Calculated properties

Compound  Space group  Theory  Magnetic moment [μB per atom]
Rb₄Au₇Sn₂  R3̄m  GGA-PBE  0.0
orthorhombic MnAl₆  -  r2SCAN meta-GGA  0.0